bare Co(0001), ordered monolayer of the carboxylic acid C7H6O2 (R-COOH → RCOO* + ½ H2, R = phenyl), 3.81 molecules per nm², 2 per cell | optB88-vdW on rev-vdW-DF2 geometries (remark: not checked against measurements; noisy by about 0.05 eV) | φ (uncoated substrate) 5.23 eV
pristine Ta(110), ordered monolayer of the phosphonic acid C8H19O3P (R-PO(OH)2 → RPO3H* + ½ H2, R = octyl), 2-molecule cell, 3.72 molecules/nm² | optB88-vdW on rev-vdW-DF2 geometries (remark: not checked against measurements; noisy by about 0.05 eV) | φ (uncoated substrate) 4.98 eV
pristine W(110), ordered monolayer of the sulfonic acid C12H26O3S (R-SO3H → RSO3* + ½ H2, R = dodecyl), 1-molecule cell, 3.54 molecules/nm² | optB88-vdW on rev-vdW-DF2 geometries (remark: not checked against measurements; noisy by about 0.05 eV) | φ (uncoated substrate) 5.06 eV
pristine Ir(111), ordered monolayer of the thiol C18H38S (R-SH → RS* + ½ H2, R = octadecyl), 1-molecule cell, 5.24 molecules/nm² | BEEF-vdW on rev-vdW-DF2 geometries (remark: not checked against measurements) | φ (uncoated substrate) 5.72 eV
pristine Cu(111), ordered monolayer of the thiol C4H10S (R-SH → RS* + ½ H2, R = butyl), 1-molecule cell, 4.55 molecules/nm² | optB88-vdW on rev-vdW-DF2 geometries (remark: not checked against measurements; noisy by about 0.05 eV) | φ (uncoated substrate) 5.07 eV
pristine Ag(111), ordered monolayer of the thiol C6H5F9S (R-SH → RS* + ½ H2, R = 1H,1H,2H,2H-perfluorohexyl), 1-molecule cell, 2.78 molecules/nm² | BEEF-vdW on rev-vdW-DF2 geometries (remark: not checked against measurements) | φ (uncoated substrate) 4.65 eV
bare Ru(0001), ordered monolayer of the amine C6H7N (R-NH2 → RNH2*, R = phenyl), 3.17 molecules per nm², 1 per cell | optB88-vdW on rev-vdW-DF2 geometries (remark: not checked against measurements; noisy by about 0.05 eV) | φ (uncoated substrate) 5.32 eV
unfunctionalized TiN(100), ordered monolayer of the phosphonic acid C18H39O3P (R-PO(OH)2 → RPO3* + H2, R = octadecyl), 2-molecule cell, 4.48 molecules/nm² | BEEF-vdW on rev-vdW-DF2 geometries (remark: not checked against measurements) | φ (uncoated substrate) 3.14 eV
pristine Mo(110), ordered monolayer of the alkyne C6H10 (R-C≡CH → RCC* + ½ H2, R = butyl), 2-molecule cell, 4.09 molecules/nm² | optB88-vdW on rev-vdW-DF2 geometries (remark: not checked against measurements; noisy by about 0.05 eV) | φ (uncoated substrate) 4.85 eV
pristine Pt(111), ordered monolayer of the thiol C4H10S (R-SH → RS* + ½ H2, R = butyl), 1-molecule cell, 5 molecules/nm² | optB88-vdW on rev-vdW-DF2 geometries (remark: not checked against measurements; noisy by about 0.05 eV) | φ (uncoated substrate) 6.01 eV
bare Au(111), ordered monolayer of the phosphonic acid C4H11O3P (R-PO(OH)2 → RPO3H* + ½ H2, R = butyl), 3.43 molecules per nm², 1 per cell | optB88-vdW on rev-vdW-DF2 geometries (remark: not checked against measurements; noisy by about 0.05 eV; without the herringbone reconstruction) | φ (uncoated substrate) 5.47 eV